{"formula": "CdI2-type CoO2", "xc": "rev-vdW-DF2", "net moment [μB per atom]": 0.22}